Computed values

| crystal | space group | system | functional | remark | result |
|---|---|---|---|---|---|
| ZnCd₂PbSe₄ | Pm | (001) plane strained biaxially by -1.2% | DD-RSH-CAM | - | theoretical smallest direct gap 2.251 eV |
| TlMgSbCl₆ | P312 | - | LDA | doubtful: it relaxed to a cell whose proportions differ from the given one's by over 8% | bulk modulus 23 GPa |
| Li2GaBTe4 | I-4 | - | r2SCAN | - | lowest optical phonon at the zone centre (negative if imaginary) 54.61 cm⁻¹; mean electronic relative permittivity 6.936; long-wavelength refractive index (mean over directions) 2.634; birefringence (extraordinary less ordinary index) 0.092 |
| MgSc2ZrO6 | R3 | - | MGGAC | - | mean electron effective mass 2.00 electron masses |
| VLi₂NaS₂Se₂ | Cmm2 | - | PBEsol | - | static dielectric constant 4.4 |
| Bi₃ScSe₂Te₄ | Pm | - | SevenNet-0+D3(BJ) (machine-learned potential) | - | shear modulus (Hill average) 10.22 GPa; Young's modulus (Hill average) 27.90 GPa; highest zone-centre vibration of the computed cell 183.3 cm⁻¹; Poisson's ratio (Hill average) 0.365 |
| Ca₄TeSeF₄ | Cmmm | - | optPBE-vdW | - | volume 19.0 Å³ per atom |
| Al₂InN₃ | P3m1 | - | SOGGA11 | - | theoretical smallest direct gap 1.302 eV |
| Ga₄LuY₃ | Cm | - | PBEsol | - | formation energy -0.68 eV per atom |
| CdNa₂GeSe₄ | I4̄ | - | r2SCAN+D3(BJ)-ATM | doubtful: it includes the strain energy of another functional's geometry | formation energy -0.84 eV per atom |
| Mg2LaPt2 | I4/mmm | - | r2SCAN | - | density of states within about 0.2 eV of the Fermi level 0.421 states/eV per atom; Drude plasma energy (mean over directions) 4.942 eV; Drude plasma energy (in the basal plane) 4.606 eV; Drude plasma energy (along c) 5.553 eV; resistivity times mean free path, ρλ (mean over directions) 14.51 10⁻¹⁶ Ω m²; resistivity times mean free path, ρλ (in the basal plane) 16.30 10⁻¹⁶ Ω m² |
| CuHfSc₂ | P4/mmm | uniaxial strain ∥ [001]: +0.5% | r2SCAN | - | mean transverse strain -0.156 % |